Task: estimate the HSE06 result for orthorhombic Sr2HgAsSb [Cmc2_1] (biaxially strained by +1% in the (001) plane, cell otherwise fixed).
Answer: calculated smallest direct gap 0.424 eV, ΔE vs. the undeformed cell 1.812 meV/atom and average in-plane stress (tensile positive) 0.982 GPa

Task: estimate the GW (G0W0 from HSE06) result for CuAu-ordered CuInS2 ((001) in-plane biaxial strain of -1.6%).
Answer: calculated smallest direct gap 1.050 eV and median of the optical transition energies 5.707 eV
When unstrained CuInS2 (tetragonal, I-42d) is measured, the band gap is 1.5 eV (direct).

Q: What does RS-DDH give for In2Si2O7 [Fd-3m] (at 10 GPa)?
A: The calculated smallest direct gap is 5.317 eV.

Q: What does DD-r²SCANH give for orthorhombic K2Li4SbAs [Pmm2] ((001) in-plane biaxial strain of +1.5%)?
A: The calculated smallest direct gap is 1.833 eV and the median of the optical transition energies is 4.621 eV.

Q: What does HSE06 give for monoclinic ordered Mg0.5Cd0.5Se [C2/m] (in the MgPbSe2 lattice)?
A: The calculated smallest direct gap is 1.213 eV.

Task: estimate the PBEsol result for Sc2Se3 [Immm].
Answer: calculated smallest direct gap 0.355 eV
When Sc2Se3 (Fddd) is measured, the band gap is 2.13 eV.

Task: estimate the HSE06@PBE result for AlGaN2 [P3m1] (+1.2% uniaxial strain along [0001]).
Answer: calculated smallest direct gap 4.094 eV

Q: What does B1WC give for rhombohedral Sb2Se2Te [R3m] ([11-20], [1-100] shear strain component = +1.5%)?
A: The calculated smallest direct gap is 0.851 eV.